Computed values

compound & symmetry & theory & compression modulus [GPa] \\
\hline
Y2Ga3Al3 & Pmmm & DFT (PBEsol) & 77 \\